At the r2SCAN+rVV10, from the Fermi surface level, K2Au3 (Immm) shows a mean plasma frequency of 4.31 eV.

At the rev-vdW-DF2 level, Mg₂BeBr₆ (magnesium beryllium bromide) (P3̄1m, trigonal) shows a density of 3.95 g/cm³ and an energy above competing phases of 96 meV/atom.

At the r2SCAN+D4 level, ScSI (Pmmn, orthorhombic) shows a density-of-states mass of the electrons of 5.69 mₑ, an electrons' least distance to the next band, among the states near their edge of 0.00 eV, an electron mass in the lightest direction of 0.85 mₑ, an electron mass in the heaviest direction of 6.18 mₑ, an electrons' distance to the next band at their edge of 0.61 eV and a density-of-states mass of the holes of 0.66 mₑ.

According to HSE06, of the electrons alone, at long wavelengths, cubic antiperovskite Mg₃AsN has a refractive index of 2.934 and a birefringence of 0.000.